DFT results

We ran GGA-PBEsol on InGaB2N4 (Amm2) and found that its electron band mass is 0.27 m_0.
When ZnInAlS4 (I-4) is calculated with GGA-PBEsol, the electron band mass is 0.23 m_0.